Simulation summary

GeNi3Pt3Si2 (I-4m2, no. 119), +1.5% biaxial strain parallel to (001), zero out-of-plane strain by r²SCAN -> N(E) within ~0.2 eV of EF 0.328 states/eV per atom
NaICl2 (R-3m) by LDA (remark: without LO-TO splitting) -> ω_max(Γ) 263 cm⁻¹
hcp silver by r²SCAN -> softest optical mode frequency at q = 0 (negative if unstable) 68.03 cm⁻¹
GeO8SiSn2 (Pm, no. 6), biaxially strained by +1.5% in the (001) plane by GGA-PBE -> hole effective mass (harmonic mean over directions) 1.619 m0, E_strain 4.092 meV atom⁻¹, mean in-plane stress σ∥ (positive = tensile) 4.337 GPa